Calculated properties

PbSnLa<sub>4</sub>Ge<sub>4</sub> (#83); WC; calculated band gap 0.00 eV
CdH<sub>12</sub>TeO<sub>9</sub> (#146), fixed MgH<sub>12</sub>TeO<sub>9</sub> cell; evGW0@r2SCAN; calculated band gap 6.75 eV
In<sub>2</sub>Ru (#123); SCAN+rVV10; calculated band gap 0.00 eV
In6P3AsSb2 (P3m1), +2% uniaxial strain along [0001], other dimensions held; MS2; calculated band gap 0.00 eV